{"formula": "SnSe2 on ZrNI", "xc": "r2SCAN+rVV10 with HSE06 band edges", "electron barrier from the lower sheet into the upper [eV]": -0.840}
{"formula": "orthorhombic Ag₂GeS₃(010) covered by hexagonal WSe₂(0001)", "xc": "r2SCAN+rVV10 with HSE06 band edges", "valence offset (film less substrate) [eV]": 0.928, "conduction offset (film less substrate) [eV]": 0.723}
{"formula": "tetragonal YSi₂(001) on top of cubic TaIr₃(100)", "xc": "r2SCAN+rVV10", "work of separation [J/m²]": 6.55, "shortest distance across [Å]": 2.35, "contact potential [eV]": -0.547}
{"formula": "SiC(111)A [F4̄3m] covered by hexagonal AlN(0001)B, fit 2", "expt.": "the interface of AlN with SiC: valence band offset 1.4 eV (in size, (0001) face); the interface of SiC with AlN (wurtzite): conduction band offset 1.7 eV (AlN's edge is the higher, film, SiC is 4H polytype)", "xc": "r2SCAN+rVV10 with HSE06 band edges", "valence offset (film less substrate) [eV]": -2.38, "conduction offset (film less substrate) [eV]": 1.04}
{"formula": "cubic AlP(100) on top of rhombohedral CdCN₂(011̄2)", "xc": "r2SCAN+rVV10", "work of separation [J/m²]": 1.17, "shortest distance across [Å]": 1.89, "interface dipole [eV]": 0.850}
{"formula": "B₂AsP(102) slab", "sg": "I4̄2d", "xc": "r2SCAN+rVV10", "surface energy [J/m2]": 2.04}
{"formula": "Al₃Sc(111)/Ti-terminated Ti₂SnC(0001) interface", "xc": "r2SCAN+rVV10", "work of separation [J/m²]": 3.55, "work of adhesion (at most twice the metal's surface energy) [J/m²]": 3.00, "contact angle [degrees]": 0, "spacing [Å]": 2.44}
{"formula": "orthorhombic OsAs₂(010) covered by monoclinic Al₂O₃(100)", "xc": "r2SCAN+rVV10 with HSE06 band edges", "valence offset (film less substrate) [eV]": -1.12, "conduction offset (film less substrate) [eV]": 4.26}
{"formula": "chalcopyrite MgSnP₂", "xc": "r2SCAN", "strain at the best match to Si(001) that keeps its symmetry [%]": 7.7, "strain at the best simple match to Si(001) that keeps its symmetry [%]": 7.73, "strain at the best simple match to Si(001) [%]": 7.7}
{"formula": "1L-PtTe₂/1L-PtSe₂", "xc": "r2SCAN+rVV10 with HSE06 band edges", "remark": "this method failed a lab check: barrier for holes", "hole barrier from the lower sheet into the upper [eV]": -1.12}
{"formula": "trigonal La₂O₃(0001) on top of cubic HfO₂(111)", "xc": "r2SCAN+rVV10", "work of separation [J/m²]": 1.41, "shortest distance across [Å]": 1.95, "interface dipole [eV]": -1.11}
{"formula": "cubic Si(111) covered by monoclinic LuNbO₄(010)", "xc": "r2SCAN+rVV10 with HSE06 band edges", "valence offset (film less substrate) [eV]": -3.43, "conduction offset (film less substrate) [eV]": 0.653}